With LDA, we obtain for ordered Ga<sub>0.5</sub>Al<sub>0.5</sub>As<sub>0.5</sub>Sb<sub>0.5</sub> (space group I2<sub>1</sub>2<sub>1</sub>2<sub>1</sub>) an E<sub>form</sub> of -0.28 eV atom⁻¹.
Calculations on GaAlN2 (space group P3m1) with r²SCAN (remark: doubtful: it includes the strain energy of another functional's geometry) yield an E<sub>form</sub> of -1.17 eV atom⁻¹.
With GGA-PBEsol, we obtain for In3 O6 Sc1 (space group R-3) (R-3 ordering, 50% unlike pairs) an E<sub>form</sub> of -2.14 eV atom⁻¹.
Calculations on ordered SnS<sub>0.5</sub>Se<sub>0.5</sub>Te (space group C2/m) with SevenNet-0 (machine-learned potential) yield an E<sub>form</sub> of -0.25 eV atom⁻¹.